{"formula": "wurtzite gallium(III) nitride", "case": "H–Li defect pair (H_i–Li_Ga), charge 0, spin 1/2, about Cs symmetry, nucleus: Ga with 4 N at 1.94 to 1.95 Å, 4.76 Å from the atom with the most spin, mean of 2 alike", "xc": "r2SCAN on HSE06 geometries", "quadrupole coupling eQVzz/h of ⁶⁹Ga [MHz]": -3.12, "net spin on the atom (in its Voronoi cell) [electrons]": 0.002}
{"formula": "beta-gallia", "sg": "C2/m", "case": "N–Cl defect pair (NO–ClO), charge +1, spin 1/2, on the O site with 3 Ga at a mean 1.91 Å and the O site with 3 Ga at a mean 1.87 Å, about C1 symmetry, nucleus: Ga with 3 O at 1.83 to 1.86 Å and 1 N at 1.89 Å, 1.89 Å from the atom with the most spin", "xc": "PBEsol on HSE06 geometries", "quadrupole coupling eQVzz/h of ⁶⁹Ga [MHz]": 15.5, "net spin on the atom (in its Voronoi cell) [electrons]": 0.001}